r2SCAN+rVV10 run on C8H16Cl3N4S2Sb in P-1, No. 2 finished: nearest neighbours (N–H) = 1.02 Å, nearest neighbours (H–C) = 1.09 Å, nearest neighbours (N–C) = 1.31 Å, nearest neighbours (C–S) = 1.75 Å, nearest neighbours (H–Cl) = 2.19 Å, nearest neighbours (Sb–S) = 2.51 Å
r2SCAN+rVV10 run on Cs2CdZnCl6 in Fm-3m finished: nearest neighbours (Zn–Cl) = 2.47 Å, nearest neighbours (Cd–Cl) = 2.62 Å, nearest neighbours (Cs–Cl) = 3.60 Å
r2SCAN+rVV10 run on C10H13NO in P1 finished: nearest neighbours (H–N) = 1.01 Å, nearest neighbours (C–H) = 1.08 Å, nearest neighbours (C–O) = 1.24 Å, nearest neighbours (C–C) = 1.39 Å
r2SCAN+rVV10 run on C13H13IO4S in P-1 finished: nearest neighbours (C–H) = 1.08 Å, nearest neighbours (C–O) = 1.21 Å, nearest neighbours (C–C) = 1.36 Å, nearest neighbours (O–S) = 1.51 Å, nearest neighbours (C–I) = 2.10 Å
r²SCAN run on Mg5InAl in P4/mmm, No. 123 finished: nearest neighbours (Mg–Al) = 2.83 Å, nearest neighbours (Mg–In) = 3.17 Å, nearest neighbours (Mg–Mg) = 3.17 Å
r²SCAN run on TlY(SO4)2 in C2/m, No. 12 finished: nearest neighbours (S–O) = 1.45 Å, nearest neighbours (Y–O) = 2.21 Å, nearest neighbours (Tl–O) = 3.03 Å
r²SCAN run on AgPbF6 in P-1, No. 2 finished: nearest neighbours (Pb–F) = 2.02 Å, nearest neighbours (Ag–F) = 2.10 Å
r2SCAN+U run on Co2P5O15 in P2/c, No. 13 finished: nearest neighbours (P–O) = 1.47 Å, nearest neighbours (Co–O) = 1.94 Å
r²SCAN run on CaNiRhSi2 in I-4m2, No. 119 finished: nearest neighbours (Ni–Si) = 2.35 Å, nearest neighbours (Rh–Si) = 2.35 Å, nearest neighbours (Ca–Si) = 3.08 Å
r²SCAN run on LiPb2RhO6 in P21/c, No. 14 finished: nearest neighbours (Rh–O) = 1.98 Å, nearest neighbours (Li–O) = 2.02 Å, nearest neighbours (Pb–O) = 2.21 Å
r²SCAN run on MoPt9Zn2 in P4/mmm, No. 123 finished: nearest neighbours (Pt–Zn) = 2.71 Å, nearest neighbours (Mo–Pt) = 2.75 Å, nearest neighbours (Pt–Pt) = 2.75 Å
r²SCAN run on K2NaO(NO2) in I4cm finished: nearest neighbours (N–O) = 1.26 Å, nearest neighbours (Na–O) = 2.24 Å, nearest neighbours (K–O) = 2.65 Å
r²SCAN run on Hf2Co5B4 in Fmmm, No. 69 finished: nearest neighbours (Co–B) = 1.93 Å, nearest neighbours (Hf–B) = 2.68 Å
r²SCAN run on CaAu2Al5 in Immm finished: nearest neighbours (Au–Al) = 2.52 Å, nearest neighbours (Ca–Au) = 3.15 Å
r²SCAN run on lanthanum oxyhydroxide in P21/m, No. 11 finished: nearest neighbours (O–H) = 0.96 Å, nearest neighbours (La–O) = 2.40 Å
r²SCAN run on TiAgB in R-3m, No. 166 finished: nearest neighbours (B–B) = 1.73 Å, nearest neighbours (Ti–B) = 2.32 Å, nearest neighbours (Ti–Ag) = 2.88 Å
r2SCAN+U run on RaYb2CoO5 in Immm, No. 71 finished: nearest neighbours (Co–O) = 1.88 Å, nearest neighbours (Yb–O) = 2.22 Å, nearest neighbours (Ra–O) = 2.89 Å
r²SCAN run on Y3Au2Si3 in Cmcm, No. 63 finished: nearest neighbours (Si–Si) = 2.42 Å, nearest neighbours (Au–Si) = 2.54 Å, nearest neighbours (Y–Si) = 2.98 Å
r²SCAN run on Hf5Rh4Zn in P4/mmm, No. 123 finished: nearest neighbours (Hf–Rh) = 2.81 Å, nearest neighbours (Hf–Zn) = 2.85 Å
r²SCAN run on Nb6RuIn in Pm-3, No. 200 finished: nearest neighbours (Nb–Nb) = 2.52 Å, nearest neighbours (Nb–Ru) = 2.90 Å, nearest neighbours (Nb–In) = 2.94 Å
r²SCAN run on CaSc4Ni5 in P4/mmm, No. 123 finished: nearest neighbours (Sc–Ni) = 2.62 Å, nearest neighbours (Ca–Ni) = 3.05 Å
r2SCAN+rVV10 run on Cu2AlBr8 in P-1, No. 2 finished: nearest neighbours (Cu–Br) = 2.36 Å, nearest neighbours (Al–Br) = 2.45 Å
r²SCAN run on CaRh2In3 in Cmcm, No. 63 finished: nearest neighbours (Rh–In) = 2.69 Å, nearest neighbours (Ca–Rh) = 3.17 Å
r²SCAN run on Ta2NbFe8Al in P3m1 finished: nearest neighbours (Fe–Fe) = 2.37 Å, nearest neighbours (Ta–Fe) = 2.77 Å, nearest neighbours (Fe–Al) = 2.78 Å, nearest neighbours (Nb–Fe) = 2.80 Å
r²SCAN run on Cr2Pd6Au in Fmmm finished: nearest neighbours (Cr–Pd) = 2.69 Å, nearest neighbours (Pd–Au) = 2.74 Å, nearest neighbours (Pd–Pd) = 2.75 Å
r²SCAN run on K2Pu3O8(TeO3)2 in P-1, No. 2 finished: nearest neighbours (Pu–O) = 1.77 Å, nearest neighbours (Te–O) = 1.86 Å, nearest neighbours (K–O) = 2.75 Å
r²SCAN run on Y5Cu3 in P-1, No. 2 finished: nearest neighbours (Cu–Cu) = 2.48 Å, nearest neighbours (Y–Cu) = 2.76 Å
r2SCAN+rVV10 run on Rb3Tl3As2 in Cmcm finished: nearest neighbours (Tl–As) = 2.85 Å, nearest neighbours (Rb–As) = 3.54 Å, nearest neighbours (Rb–Tl) = 3.58 Å
r²SCAN run on Ni4Pt7Al in P-1, No. 2 finished: nearest neighbours (Ni–Ni) = 2.58 Å, nearest neighbours (Pt–Al) = 2.59 Å, nearest neighbours (Ni–Pt) = 2.61 Å, nearest neighbours (Pt–Pt) = 2.62 Å
r2SCAN+U run on NaZnCrF6 in P-31c, No. 163 finished: nearest neighbours (Cr–F) = 1.92 Å, nearest neighbours (Zn–F) = 2.03 Å, nearest neighbours (Na–F) = 2.32 Å
r²SCAN run on VZnSn4 in P4/mcc finished: nearest neighbours (V–V) = 2.78 Å, nearest neighbours (Zn–Zn) = 2.78 Å, nearest neighbours (V–Sn) = 2.83 Å
r²SCAN run on LaTiSbO6 in Pna21, No. 33 finished: nearest neighbours (Ti–O) = 1.85 Å, nearest neighbours (Sb–O) = 1.95 Å, nearest neighbours (La–O) = 2.45 Å